DFT results

La3LuBiSb3 (Amm2) by DFT-HSE06 => density of states within about 0.2 eV of the Fermi energy 0.075 states/eV per atom